DFT results

## non-crystalline Cu0.71Zr0.29
r2SCAN meta-GGA results
remark: a learned potential made the glass
harmonic heat capacity (100 K): 0.234 J/(g K)
harmonic heat capacity (150 K): 0.288 J/(g K)
harmonic heat capacity (200 K): 0.312 J/(g K)
harmonic heat capacity (250 K): 0.324 J/(g K)
harmonic heat capacity (300 K): 0.331 J/(g K)
harmonic heat capacity (400 K): 0.339 J/(g K)

## Si0.25As0.32Te0.43 glass
r²SCAN+rVV10 results
remark: a learned potential made the glass
harmonic heat capacity (500 K): 0.282 J/(g K)
harmonic heat capacity (600 K): 0.285 J/(g K)

## As0.5Te0.42Se0.08 glass
r²SCAN+rVV10 results
remark: a learned potential made the glass
harmonic heat capacity (100 K): 0.193 J/(g K)
harmonic heat capacity (150 K): 0.222 J/(g K)
harmonic heat capacity (200 K): 0.236 J/(g K)
harmonic heat capacity (250 K): 0.243 J/(g K)
harmonic heat capacity (300 K): 0.246 J/(g K)
harmonic heat capacity (400 K): 0.250 J/(g K)

## Ti0.39Si0.37Hf0.24O2 glass
r²SCAN+rVV10 results
remark: a learned potential made the glass
harmonic heat capacity (500 K): 0.607 J/(g K)
harmonic heat capacity (600 K): 0.637 J/(g K)